Computed values

| Formula | Case | Method | Remark | Quadrupole coupling eQVzz/h of ¹⁷O [MHz] | Net spin on the atom (in its Voronoi cell) [electrons] |
|---|---|---|---|---|---|
| monoclinic HfO<sub>2</sub> | Y–Y complex (YHf–YHf), charge -1, spin 1/2, about C1 symmetry, nucleus: O with 3 Hf at 2.05 to 2.16 Å, 2.63 Å from the atom with the most spin | r2SCAN on HSE06 geometries | a lower, rearranged state exists | -1.96 | 0.118 |